tetragonal CoVSrP2 in I-4m2 was studied in r²SCAN, where its closest Co–P contact distance equals 2.31 Å, its closest V–P contact distance equals 2.31 Å and its closest Sr–P contact distance equals 3.23 Å.

Within r²SCAN, triclinic NaCuI3O9 in P-1 is found to have a closest I–O contact distance of 1.78 Å, a closest Cu–O contact distance of 1.91 Å and a closest Na–O contact distance of 2.43 Å.

tetragonal In3ZnPd4 in P4/mmm was studied in r²SCAN, where its closest Pd–Zn contact distance equals 2.68 Å and its closest Pd–In contact distance equals 2.80 Å.

Within r2SCAN+rVV10, monoclinic In2Na2GeS6 in Cc is found to have a closest Ge–S contact distance of 2.21 Å, a closest In–S contact distance of 2.45 Å and a closest Na–S contact distance of 2.74 Å.

orthorhombic Al2ZnMg5 in Cmcm was studied in r²SCAN, where its closest Zn–Al contact distance equals 2.66 Å, its closest Mg–Zn contact distance equals 2.80 Å and its closest Mg–Al contact distance equals 2.93 Å.

Within r²SCAN, orthorhombic NiVSi in Pnma is found to have a closest Ni–Si contact distance of 2.27 Å and a closest V–Si contact distance of 2.50 Å.

NbVW in P4/nmm was studied in r²SCAN, where its closest V–W contact distance equals 2.66 Å and its closest Nb–W contact distance equals 2.77 Å.

CaY2CuAu2In3 in Amm2 was studied in r²SCAN, where its closest Cu–In contact distance equals 2.70 Å, its closest Au–In contact distance equals 2.95 Å, its closest Y–Au contact distance equals 3.02 Å and its closest Ca–Au contact distance equals 3.07 Å.

Within r²SCAN, Ba2HoPaO6 in Fm-3m is found to have a closest Pa–O contact distance of 2.17 Å, a closest Ho–O contact distance of 2.22 Å and a closest Ba–O contact distance of 3.10 Å.

Ti5Zn2Al in I4/mmm was studied in r²SCAN, where its closest Ti–Zn contact distance equals 2.79 Å and its closest Ti–Al contact distance equals 2.83 Å.

Within r²SCAN, YbPdAl in Pnma is found to have a closest Pd–Al contact distance of 2.57 Å and a closest Yb–Pd contact distance of 2.92 Å.

orthorhombic Sr2USe5H in Cmc2_1 was studied in r2SCAN+rVV10, where its closest H–Se contact distance equals 1.48 Å, its closest U–Se contact distance equals 2.58 Å and its closest Sr–Se contact distance equals 3.09 Å.

Within r²SCAN, monoclinic Ni4Ti2HfAs4 in Pm is found to have a closest Ni–As contact distance of 2.30 Å, a closest Hf–As contact distance of 2.58 Å and a closest Ti–As contact distance of 2.61 Å.

monoclinic SnCs2TeSe2 in C2/m was studied in r2SCAN+rVV10, where its closest Sn–Se contact distance equals 2.47 Å, its closest Sn–Te contact distance equals 2.68 Å and its closest Cs–Se contact distance equals 3.64 Å.

tetragonal In4Pd5Sc in P4/mmm was studied in r²SCAN, where its closest Sc–Pd contact distance equals 2.81 Å and its closest Pd–In contact distance equals 2.83 Å.

Within r²SCAN, NASICON-type RbSn2P3O12 is found to have a closest P–O contact distance of 1.53 Å, a closest Sn–O contact distance of 2.02 Å and a closest Rb–O contact distance of 2.80 Å.